Simulation summary

Crystal; Symmetry; System; Theory; Remark; Result
gaseous Pt(C2Me2)(CO)2⁻; -; doublet, anion of: (2-butyne)dicarbonylplatinum; ωB97X-D3(BJ); "more diffuse functions might bind the anion more; the ion is at best metastable"; "length of the shortest bond between central Pt and ligand C 1.917 Å; maximum centre-to-ligand Pt–C distance 2.081 Å; angle C-Pt-C 108 degrees; C-Pt-C2Me2 angle 126 degrees"
CaF₂(111); -; reaction Ca* + F* + Ga(NMe2)3(g) → Ca(NMe2)* + GaF(NMe2)2(g) at a top Ca atom (originally bonded to 7 F), surface area of 1.52 nm² per cell; RPBE//r2SCAN+rVV10; not checked against measurements; ligand uptake energy (negative = exothermic) 1.75 eV
monoclinic zirconium(IV) oxide; No. 14; substitutional lanthanum on the zirconium site, total magnetic moment 2 μB for q = +1 and 1 μB for q = 0; HSE; "the same atoms are lower as another defect; from an extrapolated curve; such values missed their lab check"; "relaxation energy in charge state +1, from the equilibrium geometry of charge state 0 1.15 eV; Huang–Rhys factor on the q = +1 potential energy surface, starting from the q = 0 structure 28"
clean 2×1-reconstructed Si(001); -; reaction Si3H8(g) → SiH(SiH3)2* + H* (dissociative adsorption) at facing atoms of two dimer rows (bare Si and bare Si), in-plane supercell area of 2.36 nm²; HSE06-D3(BJ)//r2SCAN+rVV10; its k-points omit Γ, so the gap may be too wide; "computed electronic gap of the thin slab model with its surface states prior to the reaction step 0.94 eV; pre-reaction HOMO level of the slab relative to E_vac -5.50 eV; slab LUMO energy relative to vacuum before the reaction step -4.56 eV"
thermal HfSi ALD (HfI₄ → SiH₃Cl) on the Si-terminated (210) face of HfSi (axis convention b < c < a); -; doses: 10 Pa for 2 s then 100 Pa for 10 s, with 5 s purges; a mean-field microkinetic model on RPBE//rev-vdW-DF2 (worse than guessing on published processes); "this model missed its lab check; some by-products' volatility is assumed; no growth of HfSi; that may be false, as this functional puts deposition too far uphill"; "net Hf atom uptake per ALD cycle at 400 °C 0.00 atoms/nm²; net Si atom uptake per ALD cycle at 400 °C 0.00 atoms/nm²"
reaction Ni(Me-amd)2(g) + 7 CH3CH2OH(g) → Ni(s) + 7 CH2CHOH(g) + 2 N2(g) + 8 CH4(g); -; Me-amd: N,N'-dimethylacetamidinate; optB88-vdW//rev-vdW-DF2; this method missed its lab check, putting depositions too far uphill; "reaction energy without zero-point or thermal corrections 1.73 eV; reaction free energy at 200 °C with each gas at 1 bar -5.24 eV; reaction free energy at 300 °C with each gas at 1 bar -6.49 eV; reaction free energy at 400 °C with each gas at 1 bar -7.73 eV"
aqueous-phase reaction between HF and Sn(OH)(CH₃)₂(OSn(OH)₂(CH₃)) producing SnF(OH)(CH₃)₂ and Sn(OH)₃(CH₃); -; undissociated species, c = 1 mol/L, pure H2O as implicit solvent only; ωB97M-V/SMD//B3LYP-D4; "checked against only a few measurements; the continuum hydrates HF too weakly"; "reaction free energy at 25 °C -50.5 kJ mol⁻¹; ΔE_rxn (electronic) -29.8 kJ mol⁻¹"
an O vacancy with added NH near the interface of amorphous HfO2 on amorphous InGaZn4O7; -; 0.6 Å into the amorphous InGaZn4O7 from interface 1; HSE; "one site in one model; a nearby site is lower; a lower state of another sort isn't counted; includes a wider rearrangement of the stack; a lower structure may be missing; the passivant doesn't stay bonded at the defect; an unsure charge correction; its depth differs with its charge; not checked against measurements"; "NH binding energy E_b (free-radical reference, E_F at the a-InGaZn₄O₇ VBM, positive = bound) 10.39 eV; energy required to remove the bound NH as a free radical with the electron chemical potential at mid-gap of amorphous InGaZn₄O₇ 5.44 eV"